Crystal & System & Method & Remark & Solute-induced increase in specific grain boundary resistance [fΩ m²] & ASR (area-specific resistance) [fΩ m²] & Mean reflection coefficient for electrons [%] & Landauer conductance divided by cross-sectional area [×10¹⁵ S/m²] \\
\hline
cobalt substituted for silicon at the (011) twin boundary in MnP-structured NiSi & solute coverage of 3.01 nm⁻² & r2SCAN + Landauer transport & this method missed its lab check on pure metals' clean boundaries; the solute hardly binds there; the solute's site lies off the boundary plane; what a magnetic solute adds depends strongly on the functional; may not be converged & 0.97 & 2.81 & 61.3 & 0.2179 \\